* gaseous Zn(O2CH), name: (formato)zinc: binary-encounter-Bethe (BEB) theory on G0W0 levels//ωB97X-D3(BJ) (remark: not checked against measurements) Maxwell-averaged electron ionisation rate coefficient ⟨σv⟩ at T_e = 2 eV 2.5e-16 m³/s, Maxwell-averaged electron ionisation rate coefficient ⟨σv⟩ at T_e = 3 eV 1.7e-15 m³/s, Maxwell-averaged electron ionisation rate coefficient ⟨σv⟩ at T_e = 5 eV 1e-14 m³/s, Maxwell-averaged electron ionisation rate coefficient ⟨σv⟩ at T_e = 10 eV 5.1e-14 m³/s
* low-density a-InGaZnO4 model with ρ = 5.24 g·cm⁻³, O atom (neighbours Ga at 1.83 Å (which has 5 O), Zn at 1.92 Å (4 O), In at 2.08 Å (3 O); 4.94 Å from the defect) at an O vacancy holding one H (charge 0; as H on metal; the missing O was bonded to 2 Ga and 1 Zn; nearest metals Zn at 1.8 Å, Ga at 2.0 Å, Ga at 2.8 Å, Ga at 3.7 Å and Ga at 4.0 Å): HSE06 on r2SCAN geometries (remark: not checked against measurements; a learned potential made the glass; this form is never the stable one in HSE06) ¹⁷O isotropic hyperfine coupling constant -76.0 MHz, ¹⁷O hyperfine tensor eigenvalue closest to zero -62.0 MHz, ¹⁷O hyperfine coupling A_yy (intermediate-magnitude principal value) -63.0 MHz, largest-magnitude principal value of the ¹⁷O hyperfine tensor -102 MHz